Simulation summary

hafnium zirconate (Cmmm), Na dopant on a Zr site by DD-RSH-CAM → magnitude of the Na displacement from its lattice site for defect charge +1 0.29 Å